Formula & Case & Theory & Remark & Binding energy E_b of the carbon 1s level with respect to the vacuum level of the surface without adsorbates (calibrated to one measured line) [eV] \\
\hline
α-cristobalite SiO2(101) with 4.9 single silanols per nm² & C atom (in C4H14N3Zr; bonded to 3 H and N; one of 4 alike) of the adsorbed product of the step O-Zr(NMe2)3* + NH3 → O-Zr(NH2)(NMe2)2* + HNMe2 (earlier: Zr(NMe2)4 binds at O-H and loses NMe2 as HNMe2), coverage 0.61 per nm² & PBEsol ΔSCF on r2SCAN+rVV10 geometries & its lab check passed, but had no case like this; the product may have lower forms & 290.74 \\